At the DD-r²SCANH level, CuAu-ordered AlGaAs₂ (-2.25% biaxial strain in the (100) plane) shows a computed band gap E_g of 1.7 eV.
According to r²SCAN50, half-Heusler PtScSb [F-43m] has a computed band gap E_g of 2.7 eV.
At the PBEsol level, monoclinic V₂SrO₆ [C2/m] shows a computed band gap E_g of 2.4 eV.
According to HSE12s, cubic HgPtTaLi [F-43m] has a computed band gap E_g of 1.4 eV.
At the HSE06 level, Ni2GeO4 [Fd-3m] (+1% biaxial strain in the (001) plane) shows a computed band gap E_g of 3.7 eV.
At the MS-PBEl level, tetragonal Ca₃Sr₂K [P4/mmm] shows a computed band gap E_g of 0.0 eV.
According to HSE06, Sr2SeTe [R3m] has a computed band gap E_g of 3.2 eV.
According to HSE06, orthorhombic CdCa₂O₃ [Immm] has a computed band gap E_g of 3.5 eV.
At the r²SCAN+SOC level, Ra2LaMoO6 [Fm-3m] (-1.5% biaxial strain in the (001) plane, other dimensions held) shows a computed band gap E_g of 0.0 eV.
According to HISS, hexagonal AlNb₂TiC₂ [P6₃/mmc] has a computed band gap E_g of 0.0 eV.
According to optPBE-vdW, trigonal Al₃Ru₂ [P-3m1] has a computed band gap E_g of 0.0 eV.
At the r²SCANh level, 2H-SnS₂ (-0.8% biaxial strain in the (10-10) plane) shows a computed band gap E_g of 2.4 eV. As measured, unstrained SnS2 (P-3m1) has a band gap of 2.28 eV (single crystal, 300 K, indirect, XPS and IPES).
According to HSE12, tetragonal AuV₈ [I4/mmm] (-1% biaxial strain in the (001) plane) has a computed band gap E_g of 0.0 eV.
According to HSE06, monoclinic Lu₂Se₃ [C2/m] has a computed band gap E_g of 2.0 eV.
At the PBEsol+SOC level, full-Heusler AlCo₂Cr shows a computed band gap E_g of 0.0 eV. In the lab, AlCo2Cr (Fm-3m) shows a band gap of 0 eV (L2_1, metallic, no gap).
According to HSE06, cubic InPd₂Mn [Fm-3m] (+1.5% biaxial strain in the (001) plane) has a computed band gap E_g of 0.0 eV.
At the mBJ level, AlBP2 [R3m] (at 4 GPa) shows a computed band gap E_g of 1.2 eV.
According to r²SCANh, rhombohedral Al₃B₂As₅ [R3m] (+1.2% biaxial strain in the (10-10) plane) has a computed band gap E_g of 1.2 eV.
According to sX-LDA, tetragonal Al₃Ni₂Cu [P4/mmm] has a computed band gap E_g of 0.0 eV.
At the LDA level, tetragonal AgAu₄Ni [P4/mmm] (+1.5% shear strain between [100] and [001]) shows a computed band gap E_g of 0.0 eV.
According to rVV10+SOC, trigonal Sn₂TaS₂Se₄ [P3m1] has a computed band gap E_g of 0.0 eV.
According to r²SCAN+D3(BJ)-ATM, monoclinic ScLuRb₂S₄ [P2/m] has a computed band gap E_g of 2.3 eV.
At the HSE06 level, orthorhombic Mo₆TiHf [Cmmm] shows a computed band gap E_g of 0.0 eV.
At the HISS level, tetragonal Au₂VNb [P4/mmm] shows a computed band gap E_g of 0.0 eV.